The (11-20) surface of Hf4C2SiGe (P-6m2) (6.5 Å film) was studied in HSE03, where its computed band gap equals 0.00 eV.

ordered Cs0.5Rb0.5Ag3S2 (C2/m) was studied in mBEEF (remark: doubtful: it includes the strain energy of another functional's geometry), where its energy of formation equals -0.59 eV per atom.

Within r2SCAN+D3(BJ), a 2D form of ordered GaSe0.25S0.75 (C2/m) (2-layer-thick film) is found to have a hole mass (harmonic mean over directions) of 4.333 m_e.

Within DFT (PBEsol), MnFeGe (Pmmn) is found to have a lowest optical phonon at the zone centre (negative if imaginary) of 87.86 cm⁻¹.

The (010) surface of Mg8Ag2In (Imm2) (7.1 Å film) was studied in DFT (PBEsol), where its work function equals 3.65 eV.

The (100) surface of Hf2Ti2BiSb (I4mm) (7.9 Å film) was studied in HISS, where its density of states within about 0.2 eV of the Fermi level equals 0.640 states/eV per atom.

Within DFT (r2SCAN), the (110) facet of SrCaGe (F-43m) (5.2 Å slab) is found to have a surface energy of 0.61 J/m².

The V_{Te}⁰ defect (site 1 of 4) in MgCd6Se3Te4 (R3m) (relative to the pure elements, supercell of 42 atoms) was studied in hybrid DFT (HSE06), where its defect formation energy equals 2.88 eV.